Calculated properties

At the r2SCAN level, Sb on the Si site in cubic CsKSiH6 in F-43m, #216 (1 in every 8 substituted) shows an a-axis lattice constant of 8.306 angstrom, a mean dopant-site bond length (CN = 6) of 1.884 angstrom and a lattice volume change on a per-atom basis of 2.973 %.
At the r2SCAN level, orthorhombic Zr4GaC2 in Cmcm, #63 shows an a-axis lattice constant of 3.421 angstrom, a length of lattice vector b of 11.36 angstrom and a cell length c of 11.89 angstrom.
According to r2SCAN, Co on the Cr site in rhombohedral Tl2Cr2PbO8 in R-3m, #166 (1 in every 4 substituted) has an a-axis lattice constant of 5.716 angstrom, a cell length c of 21.59 angstrom, a mean dopant-site bond length (CN = 4) of 1.652 angstrom and a lattice volume change on a per-atom basis of -1.683 %.
At the r2SCAN level, Ru on the Cd site in zinc-blende cadmium(II) selenide (1 in every 16 substituted) shows an a-axis lattice constant of 6.106 angstrom, a mean dopant-site bond length (CN = 4) of 2.468 angstrom and a lattice volume change on a per-atom basis of -1.314 %.
At the r2SCAN level, Mo on the Mg site in wolframite-type magnesium wolframate (1 in every 4 substituted) shows an a-axis lattice constant of 4.690 angstrom, a length of lattice vector b of 5.682 angstrom, a cell length c of 4.989 angstrom, a mean dopant-site bond length (CN = 6) of 2.093 angstrom and a lattice volume change on a per-atom basis of 1.383 %.
According to PBEsol, Sn on the Ga site (site 1 of 2) in tetragonal FeIr4ZnGa2 in P4/mmm, #123 (1 in every 8 substituted) has an a-axis lattice constant of 4.263 angstrom, a cell length c of 6.019 angstrom, a mean dopant-site bond length (CN = 8) of 2.669 angstrom and a lattice volume change on a per-atom basis of 1.525 %.
At the r2SCAN level, Ta2Nb2CN in P3m1 shows an a-axis lattice constant of 3.117 angstrom, a cell length c of 9.793 angstrom, a theoretical density of 11.57 g/cm3, an average distance from each atom to its closest neighbor of 2.179 angstrom and a smallest interatomic separation of 2.162 angstrom.
At the r2SCAN level, tetragonal NbMo2Pt in P42/mmc, #131 shows an a-axis lattice constant of 5.031 angstrom and a cell length c of 5.071 angstrom.
At the HSE06 level, MgCdZnS3 in P63mc shows an a-axis lattice constant of 4.000 angstrom, a cell length c of 19.63 angstrom, a theoretical density of 3.642 g/cm3, an average distance from each atom to its closest neighbor of 2.416 angstrom and a smallest interatomic separation of 2.343 angstrom.
According to r2SCAN, W on the Hf site (site 3 of 3) in tetragonal Hf6VCN6 in I4/mmm, #139 (x_W = 8.33%) has an a-axis lattice constant of 3.153 angstrom, a cell length c of 31.69 angstrom, a mean dopant-site bond length (CN = 6) of 2.249 angstrom and a lattice volume change on a per-atom basis of -0.819 %.
According to PBEsol, monoclinic Bi2Sn3As6 in Cm, #8 has an a-axis lattice constant of 7.110 angstrom, a length of lattice vector b of 4.110 angstrom and a cell length c of 18.62 angstrom.
At the r²SCAN+D3(BJ) level, trigonal ZrSn3S5Se3 in P3m1, #156 shows an a-axis lattice constant of 3.724 angstrom and a cell length c of 24.20 angstrom.
According to r2SCAN, Sc on the Zr site in monoclinic YZr2Zn9 in C2/m, #12 (1 in every 6 substituted) has an a-axis lattice constant of 9.095 angstrom, a length of lattice vector b of 5.249 angstrom, a cell length c of 8.843 angstrom, a mean dopant-site bond length (CN = 16) of 3.109 angstrom and a lattice volume change on a per-atom basis of 0.062 %.
At the r2SCAN level, triclinic Sc2Ti2N3 in P-1, #2 shows an a-axis lattice constant of 3.127 angstrom, a length of lattice vector b of 5.281 angstrom and a cell length c of 5.493 angstrom.
At the r2SCAN level, triclinic ordered In0.5Ga0.5As0.5Sb0.5 in P1, #1 shows an a-axis lattice constant of 4.328 angstrom, a length of lattice vector b of 7.493 angstrom and a cell length c of 7.510 angstrom.
At the r2SCAN level, trigonal TiTaC in P3m1, #156 shows an a-axis lattice constant of 3.078 angstrom and a cell length c of 4.916 angstrom.
According to r2SCAN, orthorhombic Nb5Si2P in Fmmm, #69 has an a-axis lattice constant of 9.244 angstrom, a length of lattice vector b of 9.244 angstrom and a cell length c of 11.85 angstrom.
According to r2SCAN, FeGe3 in P-1 has an a-axis lattice constant of 4.619 angstrom, a length of lattice vector b of 4.679 angstrom, a cell length c of 6.359 angstrom, a theoretical density of 7.245 g/cm3, an average distance from each atom to its closest neighbor of 2.398 angstrom and a smallest interatomic separation of 2.366 angstrom.
At the PBEsol level, a (001) slab of CrAl12 (ca. 8 Å thick) shows an a-axis lattice constant of 7.458 angstrom, a length of lattice vector b of 7.458 angstrom, an average distance from each atom to its closest neighbor of 2.623 angstrom and a vertical distance between the top and bottom atoms of 6.247 angstrom.
According to r2SCAN, Ag on the Hg site in tetragonal Cu2HgO4 in I41/a, #88 (1 in every 4 substituted) has an a-axis lattice constant of 5.699 angstrom, a cell length c of 9.461 angstrom, a mean dopant-site bond length (CN = 8) of 2.417 angstrom and a lattice volume change on a per-atom basis of -0.990 %.
According to PBEsol, Pt on the Ni site in trigonal MnFePdNi in P3m1, #156 (x_Pt = 11.1%) (remark: doubtful) has an a-axis lattice constant of 2.572 angstrom, a cell length c of 8.184 angstrom, a mean dopant-site bond length (CN = 12) of 2.604 angstrom and a lattice volume change on a per-atom basis of 1.349 %.
According to r2SCAN, rhombohedral Mo2Ru5 in R-3m, #166 has an a-axis lattice constant of 2.713 angstrom, a cell length c of 46.66 angstrom, a theoretical density of 11.68 g/cm3, an average distance from each atom to its closest neighbor of 2.692 angstrom and a smallest interatomic separation of 2.673 angstrom.
At the r²SCAN+rVV10 level, SnSeTe in P21/m shows an a-axis lattice constant of 6.225 angstrom, a length of lattice vector b of 4.104 angstrom, a cell length c of 7.085 angstrom, a theoretical density of 6.111 g/cm3, an average distance from each atom to its closest neighbor of 2.802 angstrom and a mean Se–neighbor distance (3 nearest neighbors) of 2.732 angstrom.
According to r2SCAN, Si substituting for Al in Sc4Cu2GaAl in R-3m (1 in 4) has an a-axis lattice constant of 4.670 angstrom, a cell length c of 22.90 angstrom, a mean dopant-site bond length (CN = 14) of 3.061 angstrom and a lattice volume change on a per-atom basis of -0.886 %.